DFT results

We ran PBE on B2S2Te in I41md, No. 109 and found that its minimum optical phonon frequency ω_min at the Γ point (imaginary modes negative) is 90.36 cm-1, its one-third of the trace of the high-frequency dielectric tensor is 8.278 and its mean long-wavelength refractive index is 2.877.